Calculated properties

With r²SCAN, we obtain for As₃B₂Ga₃N₃Sb in P31m (at a pressure of 4.5 GPa) a mean atomic volume of 14 Å3/atom.

With r²SCAN+D3(BJ)-ATM, we obtain for AgF₆S₁₆Sb in C2/c (at a pressure of 1 GPa) (remark: doubtful) a hole effective mass (harmonic mean over directions) of 2.866 m₀.

Calculations on BaEr2PdO5 in Immm with r²SCAN (remark: doubtful) yield a formation enthalpy of -2.7 eV atom⁻¹.

With DFT-LDA, we obtain for zinc-blende AlAs (ε_biax = -3% in the (001) plane) a calculated band gap of 1.1 eV. As measured, unstrained AlAs (zincblende, F-43m) has a band gap of 2.15 eV (300 K, indirect).

Calculations on IrTi in P4/mmm (-0.8% uniaxial deformation along [110]) with DFT-LDA yield a density of states within about 0.2 eV of the Fermi energy of 1.018 states/eV per atom, a ⟨v_F⟩ of 4.215 10⁵ m/s, a strain energy of 0.440 meV per atom and a uniaxial stress (+ tensile, − compressive) of -1.611 GPa.

With r²SCAN, we obtain for O₇Y₅ in C2/m (+3% uniaxial deformation along [010]) a density of states within about 0.4 eV of the Fermi energy of 0.154 states/eV per atom, a strain energy of 9.239 meV per atom and a uniaxial stress (+ tensile, − compressive) of 7.142 GPa.

With HSE, we obtain for NiSn₈ in P6̄2m a density of states within about 0.2 eV of the Fermi energy of 0.369 states/eV per atom.

Calculations on ordered Cd₀.₈Hg₀.₂Se in I4/mmm with PET-OMat-S (machine-learned potential) yield a formation enthalpy of -0.4 eV atom⁻¹.

Calculations on CoNi2Ge in P4/mmm with GGA-PBEsol yield a formation enthalpy of -0.2 eV atom⁻¹.

Calculations on Sc3GaSe3S3 in R3 with MS0 yield an electron effective mass m* of 1.00 m₀.

With PBEsol+DMFT, we obtain for CuAsSe4 in C2/m (+5.4% shear strain between [100] and [010]) a largest local d moment surviving at long times in the paramagnet of 0.016 μ_B, a max. d-shell μ_inst of 0.471 μ_B and a mass enhancement factor of 1.004.

Calculations on CF₄ phase II with evGW0@r²SCAN yield a calculated minimum direct band gap of 15.24 eV.